[r2SCAN+rVV10] hexagonal ordered Ge0.25Si0.75 [P-6m2], P_Si defect (site 1 of 3), sublattice concentration 1/24 (remark: doubtful: it includes the strain energy of another functional's geometry): substitutional energy = 0.25 eV
[GGA-PBE] Li3Mg3Ag2 [Amm2], In substituting for Li (site 1 of 2), 1 in 12 (remark: doubtful: it includes the strain energy of another functional's geometry): substitutional energy = -0.15 eV
[SevenNet-0 (machine-learned potential)] tetragonal HfC [I4/mmm], O_C defect, +0.5% biaxial strain in the (001) plane, 1/16 doping: substitutional energy = -3.91 eV
[GGA-PBE] rhombohedral LaY2AlO6 [R3], Bi_Y defect (site 1 of 2), sublattice concentration 1/6 (remark: doubtful: it includes the strain energy of another functional's geometry): substitutional energy = 6.64 eV
[AM05] trigonal Hf2Si3C5 [P3m1], B_C defect (site 5 of 5), sublattice concentration 1/15 (remark: doubtful: it includes the strain energy of another functional's geometry): substitutional energy = 1.50 eV
[GGA-PBEsol] rhombohedral NaYS2 [R-3m], Bi_Y defect, sublattice concentration 1/7 (remark: doubtful: it includes the strain energy of another functional's geometry): substitutional energy = 4.63 eV
[LDA] c-Si, As_Si defect, sublattice concentration 1/54 (remark: doubtful: it includes the strain energy of another functional's geometry): substitutional energy = 0.33 eV
[r2SCAN+rVV10] HfTiCl8 [P2], V substituting for Ti, 1 in 4 (remark: doubtful: it includes the strain energy of another functional's geometry): substitutional energy = 2.21 eV
[GGA-PBE] tetragonal ordered Ge2.5Si0.5N4 [I-4], Bi_Ge defect (site 2 of 2), sublattice concentration 1/10: substitutional energy = 4.29 eV
[PET-OMAD-S (machine-learned potential)] monoclinic ordered Sn0.5Ge0.5Se2 [P2/m], P_Se defect (next to 2 Ge and 1 Sn), sublattice concentration 1/16 (remark: doubtful: it includes the strain energy of another functional's geometry): substitutional energy = 1.50 eV
[MACE-MPA-0+D3(BJ) (machine-learned potential)] monoclinic Mg4SnSi3N8 [C2], Al_Si defect (site 2 of 2), sublattice concentration 1/6: substitutional energy = 1.11 eV
[GGA-PBEsol] Pd5GaAs [P4/mmm], Cd substituting for Ga, 1 in 4: substitutional energy = 0.82 eV
[PET-OMat-S (machine-learned potential)] Pt5InP [P4/mmm], Ag substituting for In, 1 in 4: substitutional energy = 1.56 eV
[GGA-PBEsol] HfZr5N6 [P-1], Ti substituting for Zr (site 2 of 3), 1 in 10: substitutional energy = 0.43 eV
[revPBE] monoclinic ordered Ge0.9Si0.1 [Cm], Sb_Ge defect (site 3 of 9), sublattice concentration 1/27 (remark: doubtful: it includes the strain energy of another functional's geometry): substitutional energy = 0.78 eV
[MACE-MPA-0 (machine-learned potential)] alpha-LiAlO2 [R-3m], Ge_Al defect, in-plane biaxial strain of +1%, (0001) orientation (pseudocubic {111}), 1-in-13 substitution: substitutional energy = 4.72 eV
[PET-MAD-S 1.6 (machine-learned potential)] In2TeSe, As substituting for Te in a sheet, 1 in 9: substitutional energy = 0.79 eV
[LDA] trigonal ordered In0.25Ga0.75S [P3m1], I_S defect (site 3 of 4), sublattice concentration 1/16 (remark: doubtful: it includes the strain energy of another functional's geometry): substitutional energy = 1.25 eV
[r²SCAN] CsRbSb2O6 [Fm-3m], Sr substituting for Rb, 1 in 4: substitutional energy = -5.24 eV
[rVV10] monoclinic AlB5N6 [Cm], Se_N defect (site 2 of 6), sublattice concentration 1/18: substitutional energy = 4.85 eV
[PET-OMat-S (machine-learned potential)] monoclinic ordered Zr0.5Ti0.5Cu [Cm], Li_Cu defect (site 1 of 3), sublattice concentration 1/12 (remark: doubtful: it relaxed to a cell whose proportions differ from the given one's by over 8%): substitutional energy = 0.86 eV
[vdW-DF-cx] rhombohedral HfZrCN [R3m], Pb_Hf defect, sublattice concentration 1/7 (remark: doubtful: it includes the strain energy of another functional's geometry): substitutional energy = 7.56 eV
[PET-MAD-S 1.6 (machine-learned potential)] rhombohedral CuGaS2 [R-3m], Ge_Ga defect, sublattice concentration 1/7: substitutional energy = 0.96 eV
[GGA-PBEsol] TiMoSi4 [F222], Nb substituting for Mo, 1 in 6: substitutional energy = -0.29 eV